Calculated properties

## Ni2Cu6Ta in No. 12
PBEsol results
N(E) within ~0.2 eV of E_F: 0.397 states/eV per atom

## GeSiC in P-3m1, -1.2% biaxial strain in the (0001) plane
GFN1-xTB (tight binding) results
N(E) within ~0.2 eV of E_F: 0.227 states/eV per atom
strain energy per atom: 6.131 meV per atom
mean biaxial stress (tension positive): -5.133 GPa

## Hf3Zr3PdSb2 in P-62m, +1.5% biaxial strain in the (0001) plane
HSE06 results
N(E) within ~0.2 eV of E_F: 0.373 states/eV per atom

## Zn5S2Se2Te in No. 12
AM05 results
N(E) within ~0.2 eV of E_F: 0.098 states/eV per atom

## NiVGe in No. 187, applied [0001]–[1-100] shear of +3%
SCAN results
N(E) within ~0.2 eV of E_F: 1.002 states/eV per atom
avg. Fermi velocity v_F: 1.897 10⁵ m/s

## hexagonal WC, under biaxial strain of +1.5% in the (11-20) plane, other dimensions fixed
PBEsol results
N(E) within ~0.2 eV of E_F: 0.146 states/eV per atom
strain energy per atom: 13.57 meV per atom
mean biaxial stress (tension positive): 14.69 GPa

## BaSrMg2Zn2N4 in Amm2
TM results
N(E) within ~0.2 eV of E_F: 0.127 states/eV per atom

## Cd2Pd in No. 12
SG4 results
N(E) within ~0.2 eV of E_F: 0.367 states/eV per atom

## Zr2MoSe3Te3 in No. 156
SG4 results
N(E) within ~0.2 eV of E_F: 0.315 states/eV per atom

## Ti3TaAl2C2 in P3m1, +1.5% biaxial strain in the (10-10) plane
WC results
N(E) within ~0.2 eV of E_F: 0.372 states/eV per atom

## Ti2Fe2Rh2SiAl in No. 115
r2SCAN results
N(E) within ~0.2 eV of E_F: 0.405 states/eV per atom
degree of spin polarisation around E_F: 99.63 %
highest spin moment of any atom: 0.893 μB

## CSi7 in No. 115, +3% [110] uniaxial strain
PBEsol results
N(E) within ~0.2 eV of E_F: 0.058 states/eV per atom
strain energy per atom: 6.674 meV per atom
σ_uniaxial (tensile > 0): 4.226 GPa

## Mo2Si in I4/mcm
r2SCAN+rVV10 results
N(E) within ~0.2 eV of E_F: 0.698 states/eV per atom

## WHfO4 in No. 119
LDA results
N(E) within ~0.2 eV of E_F: 0.477 states/eV per atom

## SnGa4Ca5 in No. 123
LDA results
N(E) within ~0.2 eV of E_F: 0.437 states/eV per atom

## BiIrTe in No. 31
vdW-DF2 results
N(E) within ~0.2 eV of E_F: 0.254 states/eV per atom
Hill shear modulus: 42.00 GPa
polycrystalline Young's modulus (Hill): 106.1 GPa
Voigt-Reuss-Hill Poisson ratio ν_VRH: 0.263
polycrystalline longitudinal sound velocity: 3.535 km s⁻¹
polycrystalline shear wave velocity: 2.004 km s⁻¹

## AgErTe2 in No. 113, P = 1 GPa
mBEEF results
N(E) within ~0.2 eV of E_F: 1.209 states/eV per atom
degree of spin polarisation around E_F: -91.84 %
highest spin moment of any atom: 2.644 μB

## LuGa2Al2 in I4/mmm
PBEsol results
N(E) within ~0.2 eV of E_F: 0.375 states/eV per atom

## Ir3Sc4 in No. 166, +0.5% [11-20] uniaxial strain
r2SCAN results
N(E) within ~0.2 eV of E_F: 0.583 states/eV per atom
strain energy per atom: 0.202 meV per atom
σ_uniaxial (tensile > 0): 0.659 GPa

## In3Te4 in No. 166, +1.5% [0001] uniaxial strain
vdW-DF results
N(E) within ~0.2 eV of E_F: 0.201 states/eV per atom

## Pt4Rh5 in No. 139, +1.5% [110] uniaxial strain, lateral dimensions fixed
r2SCAN results
N(E) within ~0.2 eV of E_F: 1.728 states/eV per atom
σ_uniaxial (tensile > 0): 5.747 GPa

## FePtCo4 in No. 25
PBEsol results
N(E) within ~0.2 eV of E_F: 0.981 states/eV per atom
degree of spin polarisation around E_F: -63.59 %
highest spin moment of any atom: 2.631 μB
element-resolved orbital moment for the most magnetic element: 0.064 μB

## Ga3Cu4MgCa2 in No. 115
BLYP results
N(E) within ~0.2 eV of E_F: 0.479 states/eV per atom

## Cu2NiBa in No. 160
LDA results
N(E) within ~0.2 eV of E_F: 0.571 states/eV per atom
avg. Fermi velocity v_F: 4.805 10⁵ m/s

## Mo5Ti in No. 65
r2SCAN+rVV10 results
N(E) within ~0.2 eV of E_F: 0.443 states/eV per atom

## AgAuLu in No. 107
HSE06 results
N(E) within ~0.2 eV of E_F: 0.277 states/eV per atom
avg. Fermi velocity v_F: 8.019 10⁵ m/s
Hill shear modulus: 42.80 GPa
polycrystalline Young's modulus (Hill): 111.8 GPa
stiffness matrix element C11: 124.0 GPa
stiffness matrix element C12: 86.12 GPa

## Ti2NbSSe5 in No. 156
rev-vdW-DF2 results
N(E) within ~0.2 eV of E_F: 0.455 states/eV per atom

## Cu3ZrS4 in No. 215, under biaxial strain of -1.5% in the (001) plane, other dimensions fixed
PBEsol results
N(E) within ~0.2 eV of E_F: 0.909 states/eV per atom
strain energy per atom: 3.711 meV per atom
mean biaxial stress (tension positive): -1.616 GPa

## Al3CuCo3W in No. 99
r2SCAN+rVV10 results
N(E) within ~0.2 eV of E_F: 0.738 states/eV per atom
degree of spin polarisation around E_F: -35.86 %
highest spin moment of any atom: 1.909 μB

## AlCo3Ti2 in No. 123, under biaxial strain of -2.25% in the (001) plane, other dimensions fixed
PBEsol results
N(E) within ~0.2 eV of E_F: 0.883 states/eV per atom
degree of spin polarisation around E_F: 13.07 %
highest spin moment of any atom: 0.739 μB
magnetocrystalline anisotropy K per atom (K > 0 for an easy axis): -0.004 meV per atom
MAE per unit volume (positive for easy-axis anisotropy): -0.049 MJ/m³
element-resolved orbital moment for the most magnetic element: 0.014 μB

## NiTa2HfSi4 in No. 25, P = 3 GPa
r2SCAN results
N(E) within ~0.2 eV of E_F: 0.324 states/eV per atom

## ZrPdF6 in No. 148, P = 4.5 GPa
r2SCAN results
N(E) within ~0.2 eV of E_F: 1.099 states/eV per atom